Computed values

crystal, space group, case, theory, remark, result
wurtzite AlN, P63mc, "Au on Al's site, charge +2, spin 1, about C3v symmetry, nucleus: Al with 4 N at 1.86 to 1.92 Å, 1.92 Å from the atom with the most spin, mean of 3 alike", PBEsol on HSE06 geometries, the isotropic part lacks core polarization, isotropic hyperfine parameter a for ²⁷Al -4.81 MHz; b(²⁷Al) = (A∥ − A_iso)/2 0.22 MHz
Cu, "Fm-3m, #225", "ordered alloy with Cd substituting for 1 of 16 Cu atoms, Cu₁₅Cd (neutral, Im-3m), loaded in tension along [110] with the transverse and shear stresses relaxed", r2SCAN meta-GGA, -, interatomic distance for the most elongated Cu–Cu neighbor pair under 10% tensile strain 2.837 angstrom
(101)-oriented alpha-cristobalite SiO₂ with a silanol number of 4.9 OH/nm2 (all single silanols), -, "reaction O-H* + SiF4 → O-SiF3* + HF (first ligand exchange), cell area 1.63 nm²", HSE06-D3(BJ)//r2SCAN+rVV10 with a ωB97M-V cluster correction, r2SCAN+rVV10 missed its lab check on barriers, "barrier height ΔE‡ referenced to the adsorbed reactant state 0.88 eV; transition-state energy relative to the separated reactants 0.54 eV; reverse energy barrier from the product state before desorption 0.88 eV; effective activation barrier E_eff (maximum height of any state above any preceding state, desorption included) 0.88 eV"
reaction Rh(EtCp)(chd)* + O* → Rh(cyclo[CH2CHCHCHCHCH])(EtCp)* + OH* on Rh(111), -, "chd: 1,3-cyclohexadiene", harmonic transition-state theory on optB88-vdW//rev-vdW-DF2, "the same calculation in rev-vdW-DF2 missed its lab check on barriers; an adsorbate's ring lies on the surface, and has nearly left its metal", "log10 of the reverse rate coefficient in s⁻¹ per surface site at 300 °C, for unit coverages of the reacting species -12.4"
Sn5/Pt(111), -, lowest in energy among the flat-lying isomers, r2SCAN+rVV10, the program warned about an electronic state, "r_min(Sn-Sn) within the cluster 3.32 angstrom; shortest interatomic distance to Pt in the surface 2.58 angstrom; Bader charge transfer from the cluster to the support (positive when the cluster loses electrons) 3.47 e; net Hirshfeld spin moment of the cluster 0.0 Bohr magnetons; metal–support adhesion energy of the whole cluster, with the free cluster held in its adsorbed shape (positive if bound) 19.31 eV"
wurtzite GaN, "P6₃mc, #186", "B incorporated on the Ga sublattice next to Sc incorporated on the Ga sublattice, charge 0, Cs symmetry, local vibrational mode: the 2nd highest of 6", PBEsol at r2SCAN's lattice, may lie within the host's longitudinal optical band, harmonic wavenumber 761 1/cm
the reaction Ir(acac)3* → Ir(acac)2* + acac* on Ir(111) precovered with 7.4 Si per nm², -, "1.61 nm² cell, acac: acetylacetonate", optB88-vdW//rev-vdW-DF2, the same calculation in rev-vdW-DF2 missed its lab check on clean surfaces' barriers; the clean surface was searched harder than the layer; DFT didn't follow the whole path; the clean surface's value is doubtful, "TS energy shift, covered minus clean surface, gas-referenced 0.05 eV"
the reaction Co(CH2CHCH2)(CO)3* → Co(CH2CHCH2)(CO)2* + CO* on Co/Si-terminated CoSi2(110), -, -, rev-vdW-DF2, "this method missed its lab check; an adsorbed state has a lower form, perhaps behind a barrier; DFT didn't follow the whole path", forward activation barrier from the adsorbed reactant 0.14 eV
a-InGaZnO₄ at a low density of 5.53 g/cm³, -, "O atom (bonded to 1 Ga and 2 Zn; 2.90 Å from the defect) at two interstitial H from a split H2 (charge 0; as one H on metal and a hydroxyl; the metals nearest to either H are Zn at 1.6 Å, Ga at 2.4 Å, Zn at 2.5 Å, Ga at 2.6 Å and Zn at 2.7 Å)", HSE06 on r2SCAN geometries, such values missed their lab check; a learned potential made the glass, NQCC C_Q for ¹⁷O 3.79 MHz
amorphous Ga-Zn oxide (Ga:Zn = 1:1), -, "Ga atom (neighbours O at 1.83 and 1.89 Å; H at 1.56 Å; nearest metal Zn at 2.54 Å; 1.56 Å from the defect) with the most spin in its sphere at an O vacancy with one H 2.5 Å away (charge 0; as H on metal; the missing O was bonded to 1 Ga and 2 Zn; the metals nearest to the vacant site are Ga at 1.6 Å, Zn at 1.7 Å, Zn at 2.3 Å, Ga at 3.2 Å and Ga at 3.4 Å)", LAK on r2SCAN geometries, not checked against measurements; a learned potential made the glass; the isotropic part lacks core polarization; this form is never the stable one in HSE06, A_iso(⁶⁹Ga) 687 MHz; smallest-magnitude principal component of the ⁶⁹Ga HFC tensor 604 MHz; intermediate-magnitude ⁶⁹Ga A-tensor principal component 609 MHz; principal ⁶⁹Ga hyperfine coupling constant of largest magnitude 847 MHz
solid Gd(C5HMe4)3 (C5HMe4 has SMILES Cc1c(C)c(C)[cH-]c1C), -, "hypothetical R-3 molecular crystal with 2 formula units in the primitive cell, packing taken from the Y analog", rev-vdW-DF2, this method missed its lab check on differences between like compounds, ZPE(gas) − ZPE(crystal) -3.5 kJ mol⁻¹
non-crystalline In–Ga–Zn oxide with [In]:[Ga]:[Zn] = 2:1:3, -, "O atom (neighbours Zn at 1.93 Å (which has 4 O), Zn at 2.01 Å (3 O), Ga at 2.02 Å (4 O), Zn at 2.02 Å (4 O); 2.64 Å from the defect) at an O vacancy (charge 0; the missing O was bonded to 2 In, 1 Ga and 1 Zn; nearest metals In at 1.7 Å, Zn at 1.9 Å, Ga at 2.1 Å, In at 2.7 Å and Zn at 3.7 Å), convolved with a 1 eV broadening function, energies calibrated on the observed peak of ZnO", r2SCAN with half a core hole, not checked against measurements; a learned potential made the glass, O K-edge absorption cross section at the 1st of 2 peaks 1.05 Mb; X-ray absorption cross-section σ at the 2nd of 2 O K-edge peaks 0.82 Mb
A-type La₂O₃, -, "Ge incorporated on the La sublattice, spin magnetic moments of 1 and 0 μB in charge states 0 and -1, respectively, metastable in charge state -1", HSE06 hybrid DFT, one charge is never the lowest (negative U); such energies were too low in their lab check, classical (Franck-Condon) emission energy for radiative electron capture at charge 0 0.62 eV; vertical optical transition energy for electron ionization at q = -1 4.10 eV
"Al(CH₃)₂Cl* dissociation to Al(CH₃)Cl* + CH₃* on Ni-precovered NiAl(110) (Al/Ni termination, 22.4 Ni adatoms nm⁻²)", -, supercell area of 0.94 nm², optB88-vdW//rev-vdW-DF2, "the same calculation in rev-vdW-DF2 missed its lab check on clean surfaces' barriers; the surface itself rearranges; the program warned about an electronic state; the layer rearranges into a higher form than its reference, and a lower one may exist", forward activation barrier from the adsorbed reactant 0.25 eV
non-crystalline In–Ga–Zn oxide with [In]:[Ga]:[Zn] = 10:1:1, -, "Ga atom (bonded to 4 O at 1.84 to 1.89 Å), melt-quench model no. 5, without defects", LAK on r2SCAN geometries, such values missed their lab check; a learned potential made the glass, nuclear quadrupole coupling constant C_Q of ⁷¹Ga -15.9 MHz
cubic CdTe, "F-43m, #216", (111) equi-biaxial tensile straining with free Poisson relaxation perpendicular to the plane, r2SCAN meta-GGA, not checked against measurements; approximate; only a few wavevectors were tested, "ideal strength (true stress, limited by phonon instability) 6.28 GPa; biaxial engineering strain at first instability 14.3 %"
cubic Mo₃Si, "Pm-3n, #223", "vacancy-mediated Ga diffusion, on the Mo sublattice, in a pair with one Mo vacancy", PBEsol on r2SCAN geometries, not checked against measurements, "vacancy–solute binding energy, positive for attraction 0.68 eV"
"free-standing HfO₂ slab (parent phase: polar orthorhombic Pca21, orientation: (100), cation layers: 6)", -, "Mg-doped in the outermost cation plane, 1 Hf replaced and 1 O removed per 1×2 cell of 51 Å², no adsorbates, polar axis c", one-shot HSE06 on r2SCAN+rVV10 orbitals and geometries, not checked against measurements; the doped film is only metastable, Mg doping energy relative to NaCl-structure MgO as reactant and monoclinic HfO₂ as product 0.190 eV per Mg
the gas-phase oxidative addition Cu(acac) + CH3CH2I → Cu(C2H5)(acac)I, -, acac: acetylacetonate, ωB97X-D3(BJ), -, Hirshfeld charge of Cu in the first reactant 0.41 e; length of the carbon–iodine bond that reacts in the second reactant 2.13 angstrom; MBO(C–I) for the reacting bond in the second reactant 1.03; partial atomic charge (Hirshfeld) on the reacting carbon of the second reactant -0.08 e
the aqueous equilibrium [Ca(C3H3O4)(H2O)6]⁺ + H2O ⇌ [Ca(C3H2O4)(H2O)7] + H⁺, -, "ligand, in any protonation state: malonate", ωB97M-V/SMD//B3LYP-D4 with no outer waters and a literature proton hydration energy, this method missed its lab check; the method's mean absolute error on like measurements is 4.1 log units, negative base-10 logarithm of the acid dissociation constant at 25 °C 6.1; ΔrG° at 25 °C 34.8 kJ mol⁻¹
F⁻-assisted Ge–Si bond oxidation by H₂O₂ in water for the GeH₃-SiH₃ cluster model of SiGe, -, "multi-step oxidation pathway, 3 extra explicit waters, 1 mol L⁻¹ pre-associated etchant", PBE0-D3(BJ)/SMD//B3LYP-D4, this method missed its lab check, "Gibbs free energy of association of the separated reactants into the reactant complex at 25 °C 23.1 kJ mol⁻¹; ΔG‡(TS1) vs. separated reactants (Si–F formation, 25 °C) 51.3 kJ mol⁻¹; Gibbs free energy of the first intermediate (bond intact) relative to the separated reactants at 25 °C 43.6 kJ mol⁻¹; Gibbs energy of the second reaction intermediate referenced to the infinitely separated reactants (after bond scission, with no group in its place, 25 °C) 62.0 kJ mol⁻¹; G(Int3) − G(separated reactants), bond broken, nothing in its place, 25 °C 57.9 kJ mol⁻¹; Gibbs energy of the fourth transition state relative to the separated reactants (Ge-O forms and O-O breaks, 25 °C) 95.7 kJ/mol"
hexagonal Ti₅Si₃, "P6₃/mcm, #193", "Nb incorporated on the Si sublattice, Δμi ≤ 0 and vacancy E_f ≥ 0 as the only bounds on the rich limits, no limits from other compounds", optB86b-vdW on r2SCAN geometries, not checked against measurements, "solution energy of Nb under Ti-rich conditions, relative to bulk Nb 1.34 eV; solution energy of Nb under Si-rich conditions, relative to bulk Nb 3.41 eV"
gaseous V(C11H16N)2 (C11H16N has SMILES CN1CCC(c2ccc[cH-]2)CC1), -, from the P-1 structure with 2 formula units per primitive unit cell, rev-vdW-DF2, -, permanent electric dipole moment (μ) 0.73 D; average V–C bond length 2.262 angstrom
amorphous gallium zinc oxide with an atomic Ga:Zn ratio of 1:5, -, "O atom (of a hydroxyl; neighbours Zn at 1.94 Å (which has 4 O), Zn at 2.08 Å (4 O), Zn at 2.12 Å (4 O); H at 0.967 Å; 0.97 Å from the defect) at interstitial H (charge +1; as a hydroxyl; nearest metals Zn at 2.4 Å, Zn at 2.6 Å, Zn at 2.6 Å, Zn at 2.6 Å and Zn at 2.7 Å)", r2SCAN with half a core hole, such values missed their lab check; a learned potential made the glass, chemical shift of the O K absorption edge onset vs. the same atom with the defect absent 2.11 eV; shift in the center of gravity of the O K-edge absorption relative to the same atom without the defect 1.27 eV